DFT results

formula & space group & method & shear modulus [GPa] & E-modulus [GPa] & experimental value \\
\hline
Y3AuO & Pnma & r2SCAN+rVV10 & 51 & 130 & - \\
Cu2ZnGeTe4 & I-4 & r2SCAN+rVV10 & 27 & 70 & - \\
orthorhombic Ti3ZnO & Cmcm & DFT-r2SCAN & 98 & 243 & - \\
orthorhombic CuMgInTe3 & C222_1 & r2SCAN+rVV10 & 18 & 47 & - \\
tetragonal zirconium silicon selenide & P4/nmm & DFT-r2SCAN & 59 & 143 & - \\
monoclinic Zr3ON & C2/m & DFT-r2SCAN & 87 & 225 & - \\
B2 ScIr & Pm-3m & DFT-r2SCAN & 79 & 206 & - \\
orthorhombic Mg2Cd3Se5 & Cmc2_1 & r2SCAN+rVV10 & 15 & 41 & - \\
monoclinic Sr8V6O19 & C2 & r2SCAN+U & 80 & 203 & - \\
monoclinic Ba5Cd2Sb4O2 & C2/m & r2SCAN+rVV10 & 25 & 63 & - \\
Ruddlesden-Popper Sr3Cr2O7 & I4/mmm & r2SCAN+U & 82 & 207 & - \\
monoclinic lithium yttrium borate & P2_1/c & DFT-r2SCAN & 43 & 111 & - \\
orthorhombic Ba3OTe2 & Pnma & DFT-r2SCAN & 17 & 43 & - \\
Tl2BeSnTe4 & I-42m & r2SCAN+rVV10 & 15 & 39 & - \\
cubic UCo & I2_13 & DFT-r2SCAN & 71 & 193 & - \\
tetragonal ScNi2Si2 & I4/mmm & DFT-r2SCAN & 68 & 178 & - \\
monoclinic Na4GaAl2Si3O12Br & Cc & DFT-r2SCAN & 28 & 74 & - \\
orthorhombic osmium sesquisilicide & Pbcn & DFT-r2SCAN & 137 & 345 & - \\
TlMn2Cl6 & P-31m & r2SCAN+U+rVV10 & 9 & 26 & - \\
orthorhombic CaSn4Te5 & Immm & r2SCAN+rVV10 & 28 & 71 & - \\
tetragonal Cs3OsO4 & I4/mmm & DFT-r2SCAN & 16 & 41 & - \\
orthorhombic Ba2YGaTe5 & Cmc2_1 & r2SCAN+rVV10 & 17 & 44 & - \\
NiAs-type magnesium telluride & - & r2SCAN+rVV10 & 25 & 66 & - \\
CsBaBr3 & R3c & r2SCAN+rVV10 & 3 & 9 & - \\
TiGe & Pnma & DFT-r2SCAN & 78 & 197 & - \\
monoclinic Sm4N2S3 & C2/m & DFT-r2SCAN & 43 & 109 & - \\
monoclinic Hf2Ti2C3 & C2/m & DFT-r2SCAN & 151 & 359 & - \\
rhombohedral AuScO2 & R-3m & DFT-r2SCAN & 44 & 121 & - \\
monoclinic Zr2Ti2N3 & C2/m & DFT-r2SCAN & 128 & 321 & - \\
tetragonal TaW4 & I4/m & DFT-r2SCAN & 137 & 355 & Ta0.2W0.8 (alloy, Im-3m): Young's modulus = 321 GPa (polycrystal, powder metallurgy, read from smoothed curve) \\
Mn3Fe3Ga2 & Pmmm & DFT-r2SCAN & 64 & 162 & - \\
rhombohedral Na3Cu3P2 & R-3m & DFT-r2SCAN & 22 & 56 & - \\